Formula  Symmetry  Theory  λ at the reflectance dip [nm]  Reflectance at the local minimum of the reflection spectrum [%]
VCrRuAl  F-43m  DFT-r2SCAN  510  49
V2CSb  R-3m, #166  DFT-r2SCAN  400  41